Computed values

## InGaS2 (P21/m)
the study of doping limits (r²SCAN+rVV10, against HSE06's band edges) results
p-type Fermi-level pinning energy above the valence-band maximum: -0.03 eV
n-type dopability limit below the conduction-band minimum (CBM): -0.25 eV
max(n-type doping limit below CBM, p-type doping limit above VBM): -0.03 eV

## cubic rubidium selenide
the study of doping limits (r²SCAN+rVV10, against HSE06's band edges) results
p-type Fermi-level pinning energy above the valence-band maximum: 0.56 eV
n-type dopability limit below the conduction-band minimum (CBM): -0.87 eV

## HgZn4Te5 (R3m)
the study of doping limits (r²SCAN+rVV10, against HSE06's band edges) results
p-type Fermi-level pinning energy above the valence-band maximum: -0.56 eV
n-type dopability limit below the conduction-band minimum (CBM): 0.67 eV

## BaSrS2 (R-3m)
the study of doping limits (r²SCAN+rVV10, against HSE06's band edges) results
p-type Fermi-level pinning energy above the valence-band maximum: -0.27 eV
n-type dopability limit below the conduction-band minimum (CBM): -1.47 eV

## Tb2CdTe4 (Fd-3m)
the study of doping limits (r²SCAN+rVV10, against HSE06's band edges) results
p-type Fermi-level pinning energy above the valence-band maximum: 0.02 eV
n-type dopability limit below the conduction-band minimum (CBM): -0.88 eV

## 2H-gallium(II) sulfide
the study of doping limits (r²SCAN+rVV10, against HSE06's band edges) results
p-type Fermi-level pinning energy above the valence-band maximum: -0.50 eV
n-type dopability limit below the conduction-band minimum (CBM): -0.17 eV
max(n-type doping limit below CBM, p-type doping limit above VBM): -0.17 eV

## In3GaSe3 (Pnnm)
the study of doping limits (r²SCAN, against HSE06's band edges) results
p-type Fermi-level pinning energy above the valence-band maximum: 0.33 eV
n-type dopability limit below the conduction-band minimum (CBM): 0.10 eV

## chalcopyrite BeSiP2
the study of doping limits (r²SCAN, against HSE06's band edges) results
p-type Fermi-level pinning energy above the valence-band maximum: 0.00 eV
n-type dopability limit below the conduction-band minimum (CBM): -0.36 eV

## CaSb2Br2 (R-3m)
the study of doping limits (r²SCAN+rVV10, against HSE06's band edges) results
p-type Fermi-level pinning energy above the valence-band maximum: -0.74 eV
n-type dopability limit below the conduction-band minimum (CBM): 0.28 eV

## Ca8O9 (Immm)
the study of doping limits (r²SCAN+rVV10, against HSE06's band edges) results
p-type Fermi-level pinning energy above the valence-band maximum: -0.29 eV
n-type dopability limit below the conduction-band minimum (CBM): 3.26 eV

## ordered Sn0.25Ge0.75O2 (Cmmm)
the study of doping limits (r²SCAN, against HSE06's band edges) results
p-type Fermi-level pinning energy above the valence-band maximum: 0.91 eV
n-type dopability limit below the conduction-band minimum (CBM): -1.47 eV

## CuGe2N3 (Cmc21)
the study of doping limits (r²SCAN, against HSE06's band edges) results
p-type Fermi-level pinning energy above the valence-band maximum: -0.12 eV
n-type dopability limit below the conduction-band minimum (CBM): 0.24 eV

## lanthanum(III) selenide (La2Se3) (Pnma)
the study of doping limits (r²SCAN+rVV10, against HSE06's band edges) results
p-type Fermi-level pinning energy above the valence-band maximum: -0.10 eV
n-type dopability limit below the conduction-band minimum (CBM): -1.34 eV

## ordered Rb0.5K0.5Sn (I41/acd)
the study of doping limits (r²SCAN+rVV10, against HSE06's band edges) results
p-type Fermi-level pinning energy above the valence-band maximum: -0.57 eV
n-type dopability limit below the conduction-band minimum (CBM): -0.40 eV

## IrAcSe3 (Pnma)
the study of doping limits (r²SCAN+rVV10, against HSE06's band edges) results
p-type Fermi-level pinning energy above the valence-band maximum: -1.06 eV
n-type dopability limit below the conduction-band minimum (CBM): 0.37 eV

## Sn2GeO6 (P42/mnm)
the study of doping limits (r²SCAN, against HSE06's band edges) results
p-type Fermi-level pinning energy above the valence-band maximum: 0.74 eV
n-type dopability limit below the conduction-band minimum (CBM): -2.00 eV

## Mg3Si2Se6 (P-31c)
the study of doping limits (r²SCAN+rVV10, against HSE06's band edges) results
p-type Fermi-level pinning energy above the valence-band maximum: 0.82 eV
n-type dopability limit below the conduction-band minimum (CBM): 1.39 eV
lower of the two doping limits, each measured into the gap from its band edge: 0.82 eV

## beta-lead(II) oxide (Pbcm)
the study of doping limits (r²SCAN+rVV10, against HSE06's band edges) results
p-type Fermi-level pinning energy above the valence-band maximum: 0.65 eV
n-type dopability limit below the conduction-band minimum (CBM): -0.04 eV

## YLa3O5Te (P3m1)
the study of doping limits (r²SCAN, against HSE06's band edges) results
p-type Fermi-level pinning energy above the valence-band maximum: -0.65 eV
n-type dopability limit below the conduction-band minimum (CBM): 0.20 eV

## ordered MgIn0.2Al1.8Te4 (I-4)
the study of doping limits (r²SCAN+rVV10, against HSE06's band edges) results
p-type Fermi-level pinning energy above the valence-band maximum: 0.90 eV
n-type dopability limit below the conduction-band minimum (CBM): 0.96 eV
lower of the two doping limits, each measured into the gap from its band edge: 0.90 eV

## Cs2LiGe3As (P213)
the study of doping limits (r²SCAN, against HSE06's band edges) results
p-type Fermi-level pinning energy above the valence-band maximum: 0.54 eV
n-type dopability limit below the conduction-band minimum (CBM): 0.76 eV
lower of the two doping limits, each measured into the gap from its band edge: 0.54 eV

## Ga4MgCaTe8 (P-4)
the study of doping limits (r²SCAN, against HSE06's band edges) results
p-type Fermi-level pinning energy above the valence-band maximum: 1.84 eV

## Mg2SeF2 (I41/amd)
the study of doping limits (r²SCAN, against HSE06's band edges) results
p-type Fermi-level pinning energy above the valence-band maximum: 1.43 eV
n-type dopability limit below the conduction-band minimum (CBM): -0.12 eV

## CsGe4BSe10 (I-4)
the study of doping limits (r²SCAN+rVV10, against HSE06's band edges) results
p-type Fermi-level pinning energy above the valence-band maximum: 1.44 eV
n-type dopability limit below the conduction-band minimum (CBM): 1.06 eV
lower of the two doping limits, each measured into the gap from its band edge: 1.06 eV

## Y2ZnSe4 (Pnma)
the study of doping limits (r²SCAN+rVV10, against HSE06's band edges) results
p-type Fermi-level pinning energy above the valence-band maximum: 0.31 eV
n-type dopability limit below the conduction-band minimum (CBM): 0.37 eV
lower of the two doping limits, each measured into the gap from its band edge: 0.31 eV

## W3MoAs8Te8 (R3m)
the study of doping limits (r²SCAN+rVV10, against HSE06's band edges) results
p-type Fermi-level pinning energy above the valence-band maximum: -0.65 eV
n-type dopability limit below the conduction-band minimum (CBM): 0.36 eV

## AlIn2Mg4Ag3S10 (C2)
the study of doping limits (r²SCAN, against HSE06's band edges) results
p-type Fermi-level pinning energy above the valence-band maximum: 0.77 eV
n-type dopability limit below the conduction-band minimum (CBM): 0.82 eV
lower of the two doping limits, each measured into the gap from its band edge: 0.77 eV

## BeZnTe2 (Pna21)
the study of doping limits (r²SCAN, against HSE06's band edges) results
p-type Fermi-level pinning energy above the valence-band maximum: -0.77 eV
n-type dopability limit below the conduction-band minimum (CBM): 0.97 eV

## W3NaS7 (P1)
the study of doping limits (r²SCAN+rVV10, against HSE06's band edges) results
p-type Fermi-level pinning energy above the valence-band maximum: 0.94 eV

## Ti4GaTlO10 (I4/m)
the study of doping limits (r²SCAN, against HSE06's band edges) results
p-type Fermi-level pinning energy above the valence-band maximum: 1.92 eV
n-type dopability limit below the conduction-band minimum (CBM): 0.81 eV
lower of the two doping limits, each measured into the gap from its band edge: 0.81 eV

## PtK2Te2 (Immm)
the study of doping limits (r²SCAN+rVV10, against HSE06's band edges) results
p-type Fermi-level pinning energy above the valence-band maximum: -0.88 eV
n-type dopability limit below the conduction-band minimum (CBM): -0.24 eV

## ordered Mg0.25Zn0.75O (R3m)
the study of doping limits (r²SCAN, against HSE06's band edges) results
p-type Fermi-level pinning energy above the valence-band maximum: 0.00 eV
n-type dopability limit below the conduction-band minimum (CBM): -1.73 eV